First-principles data

When Ru₃Ta [P6̄m2] (at a temperature of 300 K) is calculated with r²SCAN, the median speed of the phonons responsible for heat conduction along the easiest heat-flow direction is 1.8 km s⁻¹ and the median τph (heat carriers, highest-κ direction) is 6.5 ps. When In₅AgSe₄S₄ [P4̄2m] (at a temperature of 600 K) is calculated with r²SCAN+rVV10, the median vg (heat carriers, lowest-κ direction) is 1.4 km s⁻¹ and the median heat-carrier lifetime in the least thermally conductive direction is 19 ps.